At the DFT-PBEsol level, the band of the O-H stretch of hydrogen-bonded OH bonded to Si (one mode per cell) at the reacting site after the step Mo(CO)6 → Mo(CO)5* + CO on α-cristobalite SiO2(101) with a single-silanol density of 4.9 nm⁻² (cell covering 1.6 square nanometres) (remark: such values missed their lab check in r2SCAN+rVV10; the product may have lower forms) shows a harmonic wavenumber of 3496 cm⁻¹.

According to rev-vdW-DF2, the band of the Al-N stretch of NH2 bonded to Al (mixed with the motion of the slab's own bonds; one mode per cell) at the reacting site after the step N-H* + Hf(NMe2)4 → N-Hf(NMe2)3* + HNMe2 on AlN(10-10) with 1 ML NH2 atop surface Al and 1 ML H atop surface N (one per site) (cell covering 0.9 square nanometres) (remark: the product may have lower forms) has a harmonic wavenumber of 699 cm⁻¹.

At the HSE06 at r2SCAN's lattice level, a C substitutional on O next to a C substitutional on O in α-aluminum(III) oxide [R-3c] (charge +2, C1 symmetry, local vibrational mode: the only one, mainly a stretch of C-C) (remark: its lab check passed, but had no case like this) shows a harmonic wavenumber of 1921 cm⁻¹.

According to DFT-PBEsol, the band of the bend of SiH bonded to two Ge (mixed with the bend of H bonded to two Si; the lower in wavenumber of 2 such; one mode per cell) at the reacting site after the step Cl* + H* → HCl(g) (with both atoms from the first of two neighbouring top atoms that aren't dimerised (SiH-Cl and SiH-H); each site atom also has an outer H) on otherwise H-covered Ge(001)-2×1, with its top layer of Si (cell covering 2.6 square nanometres) (remark: the product may have lower forms) has a harmonic wavenumber of 385 cm⁻¹.

According to ωB97X-D3(BJ), gaseous TaI3⁺ (doublet, cation of: tantalum triiodide) has a harm. freq. (mode 1/6, ascending) of 21 cm⁻¹, a harm. freq. (mode 2/6, ascending) of 49 cm⁻¹, a harm. freq. (mode 3/6, ascending) of 49 cm⁻¹, a harm. freq. (mode 4/6, ascending) of 208 cm⁻¹, a harm. freq. (mode 5/6, ascending) of 287 cm⁻¹ and a harm. freq. (mode 6/6, ascending) of 287 cm⁻¹.

At the r2SCAN+rVV10 level, the band of the up-and-down vibration of H bonded to three Ru (mixed with the in-plane vibration of H bonded to three Ru; one mode per cell) at the reacting site before the step Me* + H* → CH4 (earlier: CH4 dissociates at a bond to H) on uncovered (0001) face of ruthenium (cell covering 1.0 square nanometres) (remark: such values missed their lab check in r2SCAN+rVV10) shows a harmonic wavenumber of 1161 cm⁻¹ and a harmonic wavenumber with deuterium substituted for hydrogen of 822 cm⁻¹.

According to rev-vdW-DF2, the band of the antisymmetric Si-C stretch of CH3 bonded to Si (mixed with the rock of CH3 bonded to Si; one mode per cell) at the reacting site after the step N-H* + SiMe3Cl → N-SiMe3* + HCl on β-Si3N4(0001) (NH2: 6.0 nm⁻², NH: 6.0 nm⁻²) (cell covering 1.5 square nanometres) (remark: such values missed their lab check in r2SCAN+rVV10; the product may have lower forms) has a harmonic wavenumber of 665 cm⁻¹.

At the PBEsol at r2SCAN's lattice level, interstitial H in MgO [Fm-3m] (charge +1, C3v symmetry, local vibrational mode: the 2nd highest of 2, a bend or wag of H across its bond to O, 2-fold degenerate) shows a harmonic wavenumber of 1137 cm⁻¹.

At the DFT (r2SCAN) level, a Sn substitutional on Ge next to H at an interstitial site in zincblende Si0.5Ge0.5 (an ordered alloy, charge -1, C3v symmetry, local vibrational mode: the 3rd highest of 4, mostly of atoms other than the defect's H, degenerate) (remark: the cell may be too small) shows a harmonic wavenumber of 427 cm⁻¹, a harmonic wavenumber for a supercell of 64 lattice sites with single-k-point sampling of 425 cm⁻¹ and a harmonic frequency with one ²⁸Si atom 1.61 Å from the defect's H replaced by ³⁰Si of 420 cm⁻¹.

At the r2SCAN+rVV10 level, the band of the bend of OH bonded to two Hf (the 2nd highest in wavenumber of 3 such; one mode per cell) at the reacting site after the step O-H* + MoO2Cl2 → O-MoO2Cl* + HCl on OH-covered monoclinic HfO2(-111) (2.3 terminal OH nm⁻², 2.3 bridging OH nm⁻²) (cell covering 1.3 square nanometres) (remark: such values missed their lab check in r2SCAN+rVV10; the product may have lower forms) shows a harmonic wavenumber of 883 cm⁻¹ and a harmonic wavenumber with deuterium substituted for hydrogen of 646 cm⁻¹.

According to rev-vdW-DF2, the band of the rock of CH3 bonded to C (mixed with the C-C stretch of CH3 bonded to C; N-C stretch of CH3 bonded to N; the 3rd highest in wavenumber of 4 such; one mode per cell) at the reacting site after the step Si-H* + Hf(NEtMe)4 → Si-Hf(NEtMe)3* + HNEtMe on H-terminated Si(100)-(2×1) (one H per dimer atom) (cell covering 1.2 square nanometres) (remark: the product may have lower forms) has a harmonic wavenumber of 983 cm⁻¹.

According to DFT (r2SCAN), B on Ga's site next to F on N's site in wurtzite GaN [P63mc] (charge +2, Cs symmetry, local vibrational mode: the 6th highest of 9, mostly of atoms other than the defect's B and F, in a phonon gap) (remark: its lab check passed, but had no case like this) has a harmonic wavenumber of 483 cm⁻¹.

According to DFT (r2SCAN), Si on Ga's site next to a vacancy of In in InGaZnO4 [P2/m] (Ga and Zn ordered in rows, charge -2, C1 symmetry, local vibrational mode: the 2nd highest of 4, mainly a stretch of O-Si) (remark: its lab check passed, but had no case like this) has a harmonic wavenumber of 878 cm⁻¹, a harmonic frequency with the defect's ²⁸Si replaced by ³⁰Si of 867 cm⁻¹ and a ¹⁸O-labelled mode wavenumber in the harmonic approximation (label replacing one ¹⁶O at 1.64 Å from the Si of the defect) of 853 cm⁻¹.

According to r2SCAN+rVV10, the band of the bend of OH bonded to two In (one mode per cell) at the reacting site before the step O-H* + HfCl4 → O-HfCl3* + HCl on hydroxylated (111) surface of bixbyite In2O3 with a bridging OH density of 3.4 nm⁻² (cell covering 1.8 square nanometres) (remark: such values missed their lab check in r2SCAN+rVV10) has a harmonic wavenumber of 757 cm⁻¹ and a harmonic wavenumber with deuterium substituted for hydrogen of 567 cm⁻¹.

At the r2SCAN+rVV10 level, the band of the rock of CH3 bonded to Si (mixed with the antisymmetric Si-C stretch of CH3 bonded to Si; the 3rd highest in wavenumber of 3 such; 2 modes per cell) at the reacting site after the step O-H* + SiMe3(NMe2) → O-SiMe3* + HNMe2 on 4H-SiC(0001), with one OH on each top Si atom (1.0 nm² cell) (remark: an idealized termination; the product may have lower forms) shows an intensity-weighted mean harmonic frequency of 664 cm⁻¹ and a harmonic wavenumber with deuterium substituted for hydrogen of 517 cm⁻¹.

According to ωB97X-D3(BJ), gaseous NOI⁻ (doublet, in loosely held pieces, anion of: iodooxonitrogen) has a harm. freq. (mode 1/3, ascending) of 60 cm⁻¹, a harm. freq. (mode 2/3, ascending) of 145 cm⁻¹ and a harm. freq. (mode 3/3, ascending) of 1974 cm⁻¹.

According to RPBE at r2SCAN's lattice, a vacancy of O next to interstitial H in HfSiO4 [I41/amd] (charge +1, Cs symmetry, local vibrational mode: the 2nd highest of 2, a bend or wag of H across its bond to Si, in a phonon gap) (remark: its lab check passed, but had no case like this; the H fills the vacancy) has a harmonic wavenumber of 759 cm⁻¹.

According to DFT (r2SCAN), an O substitutional on F next to a F vacancy in fluorite calcium difluoride (charge 0, C2v symmetry, local vibrational mode: the highest of 3) has a harmonic wavenumber of 508 cm⁻¹ and a harmonic wavenumber after ¹⁶O → ¹⁸O isotopic substitution of the defect's oxygen of 488 cm⁻¹.

At the ωB97X-D3(BJ) level, gaseous NFCl (name: chlorofluoronitrogen) shows a harm. freq. (mode 1/3, ascending) of 441 cm⁻¹, a harm. freq. (mode 2/3, ascending) of 778 cm⁻¹ and a harm. freq. (mode 3/3, ascending) of 1026 cm⁻¹.

According to HSE06 at r2SCAN's lattice, an O vacancy next to H at an interstitial site in rhombohedral lanthanum aluminium oxide [R-3c] (charge +1, C2 symmetry, local vibrational mode: the highest of 3) (remark: the H fills the vacancy; rough, as the stretch pulls hard on its neighbours) has a harmonic wavenumber for a supercell of 80 lattice sites with single-k-point sampling of 1149 cm⁻¹.

At the hybrid DFT (HSE06) level, a P substitutional on S next to H at an interstitial site in 2H-moly disulfide (2H polytype, at the measured lattice, charge 0, C3v symmetry, local vibrational mode: the highest of 2, mainly a stretch of P-H) shows a harmonic wavenumber of 2499 cm⁻¹.

At the RPBE at r2SCAN's lattice level, a P substitutional on Zn in ZnO (zinc monoxide) (charge +3, C3v symmetry, local vibrational mode: the 2nd highest of 3 found about its light atoms, mainly a stretch of O-P) (remark: its lab check passed, but had no case like this; further local modes may be missing) shows a harmonic wavenumber of 909 cm⁻¹.

According to ωB97X-D3(BJ), gaseous SbH3⁻ (doublet, anion of: antimony trihydride) (remark: the ion is at best metastable) has a harm. freq. (mode 1/6, ascending) of 497 cm⁻¹, a harm. freq. (mode 2/6, ascending) of 721 cm⁻¹, a harm. freq. (mode 3/6, ascending) of 795 cm⁻¹, a harm. freq. (mode 4/6, ascending) of 1020 cm⁻¹, a harm. freq. (mode 5/6, ascending) of 1313 cm⁻¹ and a harm. freq. (mode 6/6, ascending) of 1893 cm⁻¹.

At the ωB97X-D3(BJ) level, gaseous TaO2Br⁻ (doublet, anion of: bromodioxotantalum) shows a harm. freq. (mode 1/6, ascending) of 83 cm⁻¹, a harm. freq. (mode 2/6, ascending) of 125 cm⁻¹, a harm. freq. (mode 3/6, ascending) of 210 cm⁻¹, a harm. freq. (mode 4/6, ascending) of 315 cm⁻¹, a harm. freq. (mode 5/6, ascending) of 891 cm⁻¹ and a harm. freq. (mode 6/6, ascending) of 958 cm⁻¹.

At the DFT-PBEsol level, the band of the symmetric Si-Cl stretch of Cl bonded to Si (mixed with the Si-Si stretch of SiH bonded to two Cl and Si; one mode per cell) at the reacting site after the step SiH2Cl2(g) → SiHCl2* + H* (at the two atoms of one dimer (bare Si and bare Si)) on clean Si0.75Ge0.25(001)-2×1 (cell covering 2.4 square nanometres) (remark: the product may have lower forms) shows a harmonic wavenumber of 523 cm⁻¹.

At the ωB97X-D3(BJ) level, gaseous VOCl2 (name: dichlorooxovanadium) shows a harm. freq. (mode 1/6, ascending) of 64 cm⁻¹, a harm. freq. (mode 2/6, ascending) of 117 cm⁻¹, a harm. freq. (mode 3/6, ascending) of 229 cm⁻¹, a harm. freq. (mode 4/6, ascending) of 407 cm⁻¹, a harm. freq. (mode 5/6, ascending) of 534 cm⁻¹ and a harm. freq. (mode 6/6, ascending) of 1167 cm⁻¹.

According to ωB97X-D3(BJ), gaseous MnCl3 (name: manganese trichloride) has a harm. freq. (mode 1/6, ascending) of 84 cm⁻¹, a harm. freq. (mode 2/6, ascending) of 110 cm⁻¹, a harm. freq. (mode 3/6, ascending) of 113 cm⁻¹, a harm. freq. (mode 4/6, ascending) of 364 cm⁻¹, a harm. freq. (mode 5/6, ascending) of 459 cm⁻¹ and a harm. freq. (mode 6/6, ascending) of 510 cm⁻¹.

According to PBEsol at r2SCAN's lattice, a Si substitutional on Ga next to H at an interstitial site in GaAs (gallium monoarsenide) (charge 0, C3v symmetry, local vibrational mode: the 3rd highest of 3, 2-fold degenerate) has a harmonic wavenumber for a supercell of 64 lattice sites with single-k-point sampling of 384 cm⁻¹.

According to ωB97X-D3(BJ), gaseous VH2 (name: vanadium dihydride) has a harm. freq. (mode 1/3, ascending) of 546 cm⁻¹, a harm. freq. (mode 2/3, ascending) of 1607 cm⁻¹ and a harm. freq. (mode 3/3, ascending) of 1657 cm⁻¹.